First-principles data

crystal & space group & functional & result \\
\hline
A15 Ta$_{3}$Au & - & vdW-DF-cx & density of states within about 0.2 eV of the Fermi energy 1.394 states/eV per atom \\
CrGaF$_{5}$ & Immm & GGA-PBE & density of states within about 0.2 eV of the Fermi energy 0.157 states/eV per atom; DOS spin polarization near E$_{F}$ 100 %; maximum site-projected spin moment 3.711 μ_B \\